First-principles data

Within r2SCAN meta-GGA, the 12 O atoms (those within 4 Å of the defect) at an O vacancy (charge +2; the missing O was bonded to 1 In, 2 Ga and 1 Zn; nearest metals Ga at 2.1 Å, Ga at 2.2 Å, In at 2.5 Å, Zn at 2.8 Å and Ga at 3.7 Å) in amorphous InGaZnO4 of low density (5.53 g/cm³) (remark: not checked against measurements; a learned potential made the glass; without the cell's charged background, about 0.2 eV higher per unit of positive charge) is found to have an initial-state contribution to the mean oxygen 1s binding-energy shift from the same atoms in the absence of the defect of 0.19 eV.